Simulation summary

Formula	System	Theory	Remark	Final-state (screening) part of the Ga 2p shift (relative to the same atom without the defect) [eV]
Al2O3 on GaN(0001)	Ga atom (bonded to 4 N at 1.91 to 2.05 Å; 3.2 Å from the defect's centre; 4.3 Å into the GaN from the interface at the N face (000-1) of GaN) at a Ga vacancy (charge +3; 4.2 Å into the GaN from the interface at the N face (000-1) of GaN) in a stack	PBEsol ΔSCF on HSE06 geometries	atoms' shifts narrowly missed their lab check; one small model of the interface; the glass has partly ordered; atoms move off their sites	-0.08